tetragonal strontium chromite in P4/mbm by r2SCAN+SOC → MCA constant 0.20 MJ/m³, magnetic anisotropy ΔE 0.069 meV per magnetic atom
monoclinic Cs2GeSe4 in C2/m by r2SCAN+SOC → intrinsic Seebeck coefficient at 900 K 259 μV/K
trigonal Sc2YN3 in P-3m1, scandium-on-yttrium antisite defect (Sc(Y)), in the growth that favours it most by r2SCAN with HSE06 band edges → defect formation energy E^f for a mid-gap Fermi level -0.08 eV
SrAlH5 in Pbcm, electrons by HSE06+SOC → 300 K Seebeck coefficient when doped to 1e+21 carriers per cubic centimeter -23 μV/K